Computed values

According to PBEsol, a Si atom occupying an Al lattice site (Si(Al)) in AlCSm3 in #221 (1 of 8 replaced) has a lattice constant a of 4.928 Å, a mean distance from the doped site to its 12 nearest neighbours of 3.434 Å and a change in volume per atom of -0.684 %.
Experiment gives O3Y2 (cubic, Ia-3) a density of 5.03 g/cm³ (X-ray density). According to HSE06, Gd2S3-type O3Y2 in #62 has a lattice constant a of 5.951 Å, a lattice constant b of 3.304 Å, a lattice constant c of 12.93 Å, a density of 5.899 g/cm³, a mean distance to the nearest neighbour of 2.257 Å and a mean distance from Y to its 7 nearest neighbours of 2.363 Å.